{"formula": "rhombohedral GeTiO3", "sg": "R-3, #148", "xc": "DFT-LDA", "remark": "doubtful: it includes the strain energy of another functional's geometry", "heat of formation [eV per atom]": -2.55}
{"formula": "orthorhombic Fe2CoNi", "sg": "Pmmm, #47", "xc": "GGA-PBEsol", "remark": "doubtful: it includes the strain energy of another functional's geometry", "heat of formation [eV per atom]": 0.02}